First-principles data

compound, space group, method, arithmetic mean of the Voigt and Reuss shear moduli [GPa], Young's modulus E in the Hill approximation [GPa], elastic stiffness c11 [GPa], elastic stiffness c12 [GPa], elastic stiffness c13 [GPa], elastic stiffness c33 [GPa]
ordered Mg₀.₂₅Zn₀.₇₅S₀.₇₅Te₀.₂₅, No. 156, MACE-MPA-0 (machine-learned potential), 21.55, 57.05, 82.76, 41.97, 33.60, 101.9